Compound, Symmetry, Case, Method, Result
trigonal In2AlPAs2, "P-3m1, no. 164", "neutral P_i, 24-atom supercell", LAK, density of states within about 0.4 eV of the Fermi level 0.197 states/eV per atom
tetragonal V5MoSi2, "P-4m2, no. 115", "Ti_V (site 1 of 2), 1/20 substitution", r²SCAN+rVV10, density of states within about 0.4 eV of the Fermi level 1.017 states/eV per atom
AlB2-type TiB2, "P6/mmm, no. 191", -, DFT-PBEsol, density of states within about 0.4 eV of the Fermi level 0.139 states/eV per atom
Ni2GaO4, I41/amd, "Pt substituting for Ni, 1 in 8", AM05, density of states within about 0.4 eV of the Fermi level 0.536 states/eV per atom; spin polarisation near the Fermi level 19.17 %; net spin moment of the cell 12.03 μB; largest spin moment on one atom 1.431 μB
Pd7SnP2, Fmmm, "Zn substituting for Pd (12-fold site), 1 in 21", DFT-PBEsol, density of states within about 0.4 eV of the Fermi level 0.471 states/eV per atom
Ag4Al3, R3, "neutral Ag-on-Al antisite, 28-atom cell", DFT-PBEsol, density of states within about 0.4 eV of the Fermi level 0.278 states/eV per atom
triclinic La26As13Te11Br2, "P1, no. 1", close dopant pair, hybrid DFT (HSE06), density of states within about 0.4 eV of the Fermi level 0.438 states/eV per atom
tetragonal ZrIr2, "I41/amd, no. 141", -, MGGAC, density of states within about 0.4 eV of the Fermi level 0.541 states/eV per atom